## tantalum niobium tungsten carbide (Ta2NbWC4) (space group R3m, No. 160)
GGA-PBEsol results
remark: without LO-TO splitting
highest phonon wavenumber at q = 0 (without LO–TO splitting): 690 cm^-1

## Sn3SiAs4S4 (space group P1, No. 1)
rev-vdW-DF2 results
hole effective mass (harmonic mean over directions): 0.755 m0

## NaC4N3 (space group P-1), P substituting for N (site 1 of 3), 1 in 18
r²SCAN results
remark: doubtful: the cell isn't fully relaxed
substitution energy: 1.6 eV

## intermetallic Sc12CuIn3 (space group P4/mmm, No. 123)
r²SCAN results
remark: doubtful: the average over energy may be far from the value at the Fermi level itself, and can even change the other way
spin polarisation in the vicinity of the Fermi level: 45.37 %